Simulation summary

| Crystal | System | Method | Ge-F distance at the transition state (a bond that the reaction forms) [Å] | Ge-H distance at the transition state (a bond that the reaction forms) [Å] | Scissile F–H bond length in the transition structure [Å] | Scissile Ge–Ge bond length in the transition-state geometry [Å] |
|---|---|---|---|---|---|---|
| F-covered Ge(110) with one adatom bound to each topmost Ge | etch step (*Ge)(*GeF)2GeF + HF(g) → (*GeF)2GeF2 + *GeH (HF breaking the Ge-Ge back bond), simulation box with 1.36 nm² in-plane area | r2SCAN+rVV10 | 2.16 | 2.44 | 0.96 | 4.00 |